{"compound": "α-cristobalite SiO2(101) surface with 4.9 single silanol groups/nm²", "system": "reaction Si-O-H* + SiH(NMe2)3 → Si-O-SiH(NMe2)2* + HNMe2 (next cycle's ligand exchange; following O-H* + SiCl4 → O-SiCl3* + HCl and then O-SiCl3* + H2O → O-SiCl2(OH)* + HCl and then O-SiCl2(OH)* + H2O → O-SiCl(OH)2* + HCl and then O-SiCl(OH)2* + H2O → O-Si(OH)3* + HCl; the grafted Si is bonded to one O of the surface), 1.63 nm² cell", "method": "transition-state theory on HSE06-D3(BJ)//r2SCAN+rVV10", "remark": "r2SCAN+rVV10 missed its lab check on barriers", "base-10 log of the elementary-step rate constant, in s⁻¹, from the adsorbed initial state at 100 °C": 2.4, "base-10 log of the elementary-step rate constant, in s⁻¹, from the adsorbed initial state at 200 °C": 4.7, "base-10 log of the elementary-step rate constant, in s⁻¹, from the adsorbed initial state at 300 °C": 6.1, "base-10 log of the elementary-step rate constant, in s⁻¹, from the adsorbed initial state at 400 °C": 7.1}